## Ni2Al3 in P-3m1, Ar migration by the interstitial mechanism
RPBE on rescaled r2SCAN geometries results
remark: not checked against measurements; reaching this path from the most stable site may cost more
classical (001) in-plane migration barrier (no ZPE): 1.00 eV
diffusion barrier in the (001) plane with r2SCAN zero-point correction: 0.99 eV

## TiAlN2 in I41/amd, S migration by the interstitial mechanism, at rest S takes a site of N and pushes that atom out
PBEsol on rescaled r2SCAN geometries results
remark: not checked against measurements; the small cell strains the interstitial, raising its energy; the small cell strains the saddle, raising its energy; a lower path may have been missed; by separate channels that join only at a higher energy
classical (001) in-plane migration barrier (no ZPE): 3.32 eV
diffusion barrier in the (001) plane with r2SCAN zero-point correction: 3.32 eV